formula; method; ideal work of separation (W_sep) [J/m2]; shortest nearest-neighbor distance across the interface [Å]; interfacial dipole [eV]
CuCrO2(1-102)/SrHfO3(010) interface; r²SCAN+rVV10; 1.88; 2.05; 1.45